Calculated properties

- Sr2Ga2Al (C2/m): r2SCAN reflectance (450 nm) 57 %, reflectance (550 nm) 54 %, reflectance (633 nm) 52 %, reflectance (650 nm) 52 %
- Li1 Te3 Tl1 U1 (Cmcm): r2SCAN+rVV10 mean Bader charge (Li) 0.86 e, mean Bader charge (Tl) 0.54 e, mean Bader charge (U) 1.77 e, mean Bader charge (Te) -1.06 e
- double perovskite Cs2NaScCl6 (Fm-3m): r2SCAN+rVV10 highest NQR line (Cl) 5.37 MHz
- YRh4ZnIn2 (P4/mmm): r2SCAN states at the Fermi level 0.17 per eV per atom